According to BLYP, a (11-20) slab of CrTi2ZrN4 [R3m] (6.1 Å slab) (remark: doubtful: it includes the strain energy of another functional's geometry) has a γ_surf of 2.10 J/m^2.
At the r2SCAN level, neutral antisite Sc on the Cr sublattice in ScWCr4 [F-43m] (periodic cell with 24 atoms) shows a density of states within about 0.4 eV of the Fermi energy of 0.570 states/eV per atom.
At the PBEsol level, a Te-for-S substitution (next to 1 Ga, 1 Mg and 2 Sc) in MgScGaS4 [Imma] (substituted fraction x = 1/16) shows a computed HOMO-LUMO energy gap ΔEHL of 0.000 eV.
At the r2SCAN level, Br substituting for I in a sheet of CaTlTeI (1 in 9) shows a substitution energy E_sub of -0.59 eV.